Calculated properties

LaScRhSi$_{2}$ [I-4m2, #119], Al substitutional on Si, site fraction 1/10
functional: optPBE-vdW
substitutional energy: 0.76 eV